{"compound": "W3Pd2", "space_group": "I4/mmm, no. 139", "method": "TM", "calculated energy gap [eV]": 0.00}
{"compound": "YInOS2", "space_group": "P4/nmm, no. 129", "method": "HSE06 hybrid DFT", "calculated energy gap [eV]": 2.27}
{"compound": "Co2Pd2Cu3", "space_group": "Imm2", "system": "+2% uniaxial strain along [100]", "method": "HSE06 hybrid DFT", "calculated energy gap [eV]": 0.00}
{"compound": "MgSc2Co", "space_group": "P4/mmm, no. 123", "method": "HSEsol", "calculated energy gap [eV]": 0.00}
{"compound": "MnNi12Ag3", "space_group": "P4/mmm", "method": "PBEsol+DMFT", "calculated energy gap [eV]": 0.00}
{"compound": "Ca2AgSbS4", "space_group": "Imma, no. 74", "system": "Imma order with 46% unlike pairs", "method": "HSE06 hybrid DFT", "calculated energy gap [eV]": 2.00}
{"compound": "Cu7Ag2", "space_group": "P-31m", "method": "HSE06 hybrid DFT", "calculated energy gap [eV]": 0.00}
{"compound": "GaB5N4P2", "space_group": "P-6m2, no. 187", "method": "GW (G0W0@HSE06)", "calculated energy gap [eV]": 1.57}